DFT results

compound; symmetry; method; remark; result
Ta4Mn3Co; Pmmm; r2SCAN; -; "absorption cross section per unit volume of a small sphere in water from 400 to 700 nm 7.5 μm²/μm³; absorption cross section per unit volume of a small sphere in water from 700 to 1350 nm 2.6 μm²/μm³"
CaMg2Pt2; I4/mmm; r2SCAN; metallic, and in good metals electrons carry most of the heat; "Wiedemann–Franz estimate of κe at room temperature 90 W/m·K; Pugh ratio (K/G) 2.97; longitudinal acoustic velocity 3.88 km s⁻¹; speed of sound (transverse waves) 1.87 km s⁻¹; average acoustic velocity 2.10 km s⁻¹; Debye temperature (ΘD) 229 K; amorphous limit of the lattice thermal conductivity 0.57 W/m·K"
RbKCeF6; P-31c; r2SCAN; -; "EFG Vzz (Rb) 3.12 ×10²¹ V/m²; rubidium electric field gradient (EFG) asymmetry parameter 0.00; magnitude of the Rb quadrupole coupling constant 10.1 MHz; Rb NQR frequency ν_NQR (highest line) 5.03 MHz; EFG Vzz (K) 1.71 ×10²¹ V/m²; potassium electric field gradient (EFG) asymmetry parameter 0.00"
TiV2Re3; P4/mmm; r2SCAN; -; "nearest-neighbour bond length d(V–Re) 2.61 Å; nearest-neighbour bond length d(Ti–Re) 2.68 Å"
Rh2Au2Zn3; R-3m; r2SCAN; -; "reflectance (λ = 450 nm) 57 %; reflectance (λ = 550 nm) 58 %; reflectance (λ = 633 nm) 60 %; reflectance (λ = 650 nm) 60 %"
La2NiRuO6; R-3; r2SCAN+U shifted to the HSE06 gap; -; "ordinary refractive index at 589 nm 3.69; RI at 589 nm (along c) 4.24"
Sc3Ru3SiP2; P-62m; r2SCAN; -; ρλ product along the least favorable axis 126 ×10⁻¹⁶ Ω m²
BaPd3Zn2; P6/mmm; r2SCAN; -; DOS(EF) 0.28 per eV per atom
TlYZnS3; Cmcm; r2SCAN; -; "energy above the convex hull 47 meV/atom; cohesive energy (E_coh) 4.19 eV atom⁻¹; mass per unit volume 5.08 g cm⁻³; energy of formation including the spin-orbit interaction -1.406 eV atom⁻¹"
BaCuAg; P-6m2; r2SCAN; -; ρλ product along the least favorable axis 28.4 ×10⁻¹⁶ Ω m²
Na4CaU3N8; R-3m; HSE06; -; theoretical E_gap with SO coupling 2.16 eV
La2PtAl3; R-3m; r2SCAN; -; "second-order elastic constant C11 147 GPa; second-order elastic constant C12 52.8 GPa; second-order elastic constant C13 62.3 GPa; second-order elastic constant C33 145 GPa; second-order elastic constant C44 46.1 GPa; second-order elastic constant C14 -9.7 GPa"
Zr3Ti2Al4; C2/m; r2SCAN; metallic, and in good metals electrons carry most of the heat; "Pugh ratio (K/G) 1.60; longitudinal acoustic velocity 6.45 km s⁻¹; speed of sound (transverse waves) 3.76 km s⁻¹; average acoustic velocity 4.17 km s⁻¹; Debye temperature (ΘD) 468 K; amorphous limit of the lattice thermal conductivity 1.1 W/m·K"
Mg4Ag5Au; C2/m; r2SCAN; -; incompressibility 80 GPa
Cu4InAl; F-43m; r2SCAN; -; "mean Cu Bader volume 13.2 Å3; mean In Bader volume 17.6 Å3; mean Al Bader volume 11.9 Å3"
Zr2Pd9Ge; P4/mmm; r2SCAN; -; ρλ product along the least favorable axis 124 ×10⁻¹⁶ Ω m²
K2BaAcF8; I-4m2; r2SCAN; -; net spin magnetic moment including spin–orbit interaction 0.94 μB per formula unit
La2MoO5; I4/m; r2SCAN+U shifted to the HSE06 gap; -; "ordinary refractive index at 589 nm 2.38; RI at 589 nm (along c) 3.15"
SrAg2MgF6; P21/c; r2SCAN; -; "energy above the convex hull 65 meV/atom; cohesive energy (E_coh) 4.28 eV atom⁻¹; mass per unit volume 5.12 g cm⁻³"
Ca2Co5Si4; Fmmm; r2SCAN; -; "Drude plasma energy ħΩ_p 2.66 eV; root mean square (RMS) electron velocity on the Fermi surface 3.63 ×10⁵ m/s; ρλ 29.2 ×10⁻¹⁶ Ω m²; plasma frequency along the direction where it is lowest 1.42 eV; largest intraband plasma frequency 4.08 eV; ρλ product along the best axis 14.3 ×10⁻¹⁶ Ω m²"
TlCrOsO6; P312; r2SCAN; -; atomic volume 11.9 Å³/atom
Sc3NiSi3; C2/m; r2SCAN; -; DOS(EF) 0.47 per eV per atom
NbWMo14; P4/mmm; r2SCAN; -; "real permittivity ε′ at 633 nm 0.10; dielectric loss factor ε″ at 633 nm wavelength 31"
Cs3K(TeO3)2; P-3m1; r2SCAN+rVV10; -; atomic volume 24.0 Å³/atom
SrAu3Ga; I4mm; r2SCAN; -; "nearest-neighbour bond length d(Au–Ga) 2.46 Å; nearest-neighbour bond length d(Sr–Au) 3.39 Å"
RuRhPt4; P4/mmm; r2SCAN + spin-orbit coupling; -; "magnetocrystalline anisotropy constant -1.24 MJ/m³; MAE -0.69 meV per magnetic atom"
PbNpBr6; C2/m; r2SCAN+rVV10; -; "in-plane effective mass of holes 1.2 m0; m*_DOS,h 2.8 m0; valence-band effective DOS at room temperature 1.1e+20 cm^-3; ΔE to next VB (same spin) 0.07 eV; splitting between the highest spin-up and highest spin-down valence states 0.37 eV"
Y2PtAs2; P63mc; r2SCAN; -; "N_4d(EF) of Y in states/(eV·Y atom) 0.24; N_5d(EF) of Pt in states/(eV·Pt atom) 0.061; N_4s(EF) of As in states/(eV·As atom) 0.004; N_4p(EF) of As in states/(eV·As atom) 0.053"
BaIrAl3; Imma; r2SCAN; -; "Ba 5p PDOS per atom integrated over occupied states 5.9; occupied Ba 5p band center relative to the Fermi level -13.94 eV; Ir 5d PDOS per atom integrated over occupied states 8.3; occupied Ir 5d band center relative to the Fermi level -3.49 eV; Al 3p PDOS per atom integrated over occupied states 2.3; occupied Al 3p band center relative to the Fermi level -3.28 eV"
Rb2HgTeO4; I-4; r2SCAN+rVV10; -; "nearest-neighbour bond length d(Te–O) 1.82 Å; nearest-neighbour bond length d(Rb–O) 2.72 Å; nearest-neighbour bond length d(Hg–O) 3.12 Å"
Pd6AlBi; P4/mmm; r2SCAN; -; ρλ product along the least favorable axis 41.9 ×10⁻¹⁶ Ω m²
Tb(SO4)F·H2O; P21/c; r2SCAN shifted to the HSE06 gap; 4f levels left out; "direct absorption edge (α = 1 μm⁻¹) 8.18 eV; theoretical absorption threshold measured from the band-gap energy 0.12 eV; direct absorption edge (α = 10 μm⁻¹) 8.48 eV; direct-transition absorption coefficient α(589 nm) 0.00 per μm; photovoltaic efficiency limit of a 0.5 μm film from direct optical transitions 0.0 %"